Computed values

- TiMo3 in Immm: r2SCAN meta-GGA mean Bader atomic volume of titanium 10.1 Å^3, mean Bader atomic volume of molybdenum 17.5 Å^3